Calculated properties

| crystal | space group | functional | formation enthalpy [eV per atom] |
|---|---|---|---|
| Bi1 F1 Te1 | P6₃mc | r²SCAN+D4 | -1.22 |
| germanane (germanium monohydride) | P3̄m1 | r²SCAN+rVV10 | 0.11 |
| FePS4 | C2/m | r²SCAN+rVV10 | -0.35 |
| nickel iron nitride (NiFeN) | P4/mmm | DFT-PBE | 0.02 |
| lithium yttrium platinum germanide (LiYPtGe) | F4̄3m | DFT-PBE | -0.69 |
| cesium thallium strontium chloride (CsTlSr₂Cl₆) | I4/mmm | DFT-r2SCAN | -2.32 |
| calcium iron oxide (Ca₂Fe₃O₈) | C2/m | DFT-r2SCAN | -2.02 |
| intermetallic TiVSn | P3̄m1 | DFT-PBE | -0.14 |